When the mean line of the regular O atoms inside the amorphous HfO2 in a stack of all-amorphous HfO2-on-In2O3 stack is calculated with HSE06 ΔSCF (remark: one small model of the interface; includes this model's interface dipole), the core-level shift (CLS) of O 1s from its mean binding energy at interior sites of the amorphous In2O3 is 0.18 eV. We ran LAK on r2SCAN geometries on a Zn atom (neighbours O at 1.85, 1.86 and 2.00 Å; nearest metal Ga at 3.13 Å; 4.3 Å from the defect) at interstitial H (charge 0; as H on metal; nearest metals In at 1.8 Å, Ga at 3.0 Å, Ga at 3.6 Å, Zn at 3.6 Å and Zn at 4.3 Å) in a-InGaZnO4 at a low density of 4.75 g/cm³ (remark: a learned potential made the glass; the structure isn't a minimum in HSE06; this form is never the stable one in HSE06) and found that its atomic s spin population ρs in the PAW sphere is -0.003 electrons, its α minus β p-electron population in the atom's PAW sphere is 0.002 electrons and its net spin of d character in the atom's projector augmented-wave sphere is 0.019 electrons. We ran ωB97M-V//ωB97X-D3(BJ) on gaseous CrO3 (name: chromium trioxide) (remark: not checked against measurements; unsure, as CCSD(T) disagrees; the double hybrid and the other functionals disagree; spin-contaminated) and found that its vertical IP is 12.03 eV. When the etch step (*Ge)2(*GeH)SiH + HCl(g) → (*Ge)2SiHCl + *GeH2 (HCl breaking the Si-Ge dimer bond; Ge in place of three of the site's Si neighbours) on dimer-reconstructed Si(100)-(2×1) surface with each dimer atom capped by one H (surface area of 1.18 nm² per cell) is calculated with HSE06-D3(BJ)//r2SCAN+rVV10 (remark: r2SCAN+rVV10 missed its lab check on barriers), the intrinsic barrier from the adsorbed state is 1.42 eV, the transition-state energy vs. reactants at infinite separation is 1.25 eV, the barrier height for the reverse reaction is 2.08 eV and the max_(i<j) (Ej − Ei) along the reaction path is 1.42 eV. We ran ωB97M-V/SMD//B3LYP-D4 on the cleavage of the Sn–O bond in the tin-oxo resist model cluster Sn(CH3)(OH)2-OSn(OH)2CH3 by aqueous HCl (microsolvated by 3 additional H2O, c(preassociated etchant) = 1 mol/L, entering ligand first adds to the metal center) (remark: this method missed its lab check; includes the metal's uptake of water; the metal may hold too few waters; forms with a further bridge, which can be much lower, were left out) and found that its G(reactant complex) − G(separated reactants) at 25 °C is -33.7 kJ mol⁻¹, its free energy of TS1 (Sn–Cl formation with H transfer) relative to the isolated reactants at 25 °C is -1.8 kJ mol⁻¹, its G(intermediate) − G(separated reactants) at 25 °C (bond intact, new non-aqua ligand on the metal) is -69.7 kJ mol⁻¹ and its ΔG(separated reactants → product complex) at 25 °C is -53.0 kJ mol⁻¹. We ran ωB97M-V/C-PCM//B3LYP-D4 on the aqueous cleavage of the Ga-O bond of GaF2(H2O)-OGa(OH)2(H2O) (a cluster model of Ga2O3) by OH⁻ (3 further explicit waters, etchant at 1 mol/L, hydrolysis) (remark: this method missed its lab check; the metal has fewer neighbors than in many solids, so may react far more easily than its film; the metal may hold too few waters; ωB97M-V's barriers on metals are below measured ones; forms with a further bridge, which can be much lower, were left out) and found that its Gibbs free energy barrier at 25 °C (largest rise from the reactants or any preceding minimum) is 26.9 kJ mol⁻¹ and its log10 of the per-bond transition state theory rate in s⁻¹ at 25 °C in 1 M etchant is 8.1. When an ordered monolayer of the phosphonic acid C12H27O3P (R-PO(OH)2 → RPO3H* + H*, R = dodecyl, H* on a surface anion) on bare rutile TiO2(110) (packing density 3.49 molecules/nm², 2 per supercell) is calculated with rev-vdW-DF2 (remark: this kind of calculation missed its lab check; sensitive to the slab's thickness; protons moved, so the layer isn't quite the equation's product), the monolayer thickness (top atom of the uncoated surface to top atom of the molecules, excluding H) is 11.4 Å. We ran DFT (r2SCAN) on an O atom (bonded to 2 In and 2 Zn at 1.96 to 2.21 Å) in non-crystalline In–Ga–Zn oxide with [In]:[Ga]:[Zn] = 4:2:3 (defect-free quenched configuration #4) (remark: such values missed their lab check; a learned potential made the glass) and found that its ¹⁷O NMR quadrupolar coupling parameter C_Q is 2.81 MHz and its asymmetry parameter η of the electric field gradient tensor is 0.83. We ran r2SCAN-D4/SMD//B3LYP-D4 with 12 explicit outer waters on the aqueous-phase conversion of [Cd(HO2)(H2O)5]⁺ to [Cd(H2O2)(OH)2(H2O)3] with release of H⁺ (ligand, in any protonation state: peroxide) (remark: the same calculation in ωB97M-V/SMD missed its lab check; the method's mean absolute error on like measurements is 2.6 log units; a species often fell apart among outer waters) and found that its −log₁₀ Ka (T = 25 °C) is 6.8. We ran scalar-relativistic Hartree-Fock on a free pair of neutral oxygen and calcium atoms (head-on impact, CM-frame energies, lowest electronic state obtained) (remark: not checked against measurements) and found that its minimum interatomic separation R_min in a collision at 3000 eV is 0.2177 Å. When BuSH adsorbed on amorphous SiO2 with 2.1 OSiMe3 and 2.1 OH per nm² (adsorbed as the whole molecule, 0.69 per square nanometre) is calculated with RPBE-D3//r2SCAN+rVV10 (remark: not checked against measurements; one small patch, and a learned potential made the glass; the surface is metastable, as it has a lower form), the energy of adsorption, negative when adsorption is favorable is -0.59 eV. When a Si atom (bonded to 3 C and Cl) of intact adsorbed SiMe3Cl on pristine C54 TiSi2(001) (surface coverage 0.64 nm⁻²) is calculated with PBEsol ΔSCF on r2SCAN+rVV10 geometries (remark: not checked against measurements; the thin slab distorts; the surface is metastable, as it has a lower form; at best metastable, as a reacted form is lower), the Si 2p3/2 core-level shift relative to Si bonded to 3 C and Cl in gas-phase SiMe3Cl (adsorbate-free surface's work function added) is -1.08 eV.